Computed values

[transition-state theory on optB88-vdW//r²SCAN+rVV10 (no better than guessing on published processes)] bare Ru(0001) versus hydroxylated monoclinic HfO2(-111), with 2.3 terminal OH and 2.3 bridging OH per nm², initial uptake of RuO4 with no inhibitor, precursor at 10 Pa (remark: r2SCAN+rVV10 missed its lab check on sticking probabilities; first steps on ideal surfaces, not a film's selectivity; the limits are for a further step that takes 1 s or no time; this approach missed its lab check on selectivity; uptake on Ru(0001) may be too high; uptake on crystalline HfO2 may be too low): lower limit of log10 of the uptake rate on Ru(0001) over that on crystalline HfO2 (150 °C) = 3.8, lower limit of log10 of the uptake rate on Ru(0001) over that on crystalline HfO2 (250 °C) = 4.0, lower limit of log10 of the uptake rate on Ru(0001) over that on crystalline HfO2 (350 °C) = 4.1, upper limit of log10 of the uptake rate on Ru(0001) over that on crystalline HfO2 (150 °C) = 9.2, upper limit of log10 of the uptake rate on Ru(0001) over that on crystalline HfO2 (250 °C) = 10.9, upper limit of log10 of the uptake rate on Ru(0001) over that on crystalline HfO2 (350 °C) = 11.9